First-principles data

Q: What does r²SCAN give for BaCaSiBi [Pmmm] (remark: without LO-TO splitting)?
A: The top zone-centre optical mode is 171 cm⁻¹.

Task: estimate the GGA-PBEsol result for Al₃In₃P₄As₂ [P3m1, no. 156] (remark: without LO-TO splitting).
Answer: top zone-centre optical mode 440 cm⁻¹